{"compound": "N dangling bond backed by two Si, with the N replaced by Se, near the interface of Si3N4 on polar GaN", "system": "Ga-face (0001) GaN/a-Si3N4 interface 1, 5.4 Å into the Si3N4", "method": "HISS", "remark": "one site in one model; shallow levels aren't counted; the defect moves or rebonds away from this site", "stable charge state q at E_F = E_V (GaN) [e]": 2, "equilibrium charge state with E_F at the conduction band edge of GaN [e]": 0.00}
{"compound": "S-for-N substitution at a threefold N bonded to three Ga, close to the interface between SiO2 and the polar faces of GaN", "system": "interface 2 (SiO2 on N-polar GaN(000-1)), 1.1 Å into the GaN", "method": "HSE06", "remark": "one site in one model; shallow levels aren't counted; the carrier is trapped on other atoms nearby", "stable charge state q at E_F = E_V (GaN) [e]": 1, "equilibrium charge state with E_F at the conduction band edge of GaN [e]": 0.00}
{"compound": "N_O defect near the Al2O3-on-GaN(0001) interface", "system": "amorphous Al2O3 on GaN(0001) (Ga face), interface no. 1, 2.7 Å from the interface into the Al2O3, site with 3 Al nearest neighbours", "method": "TASK", "remark": "one site in one model; shallow levels aren't counted", "stable charge state q at E_F = E_V (GaN) [e]": 0.00, "equilibrium charge state with E_F at the conduction band edge of GaN [e]": -1}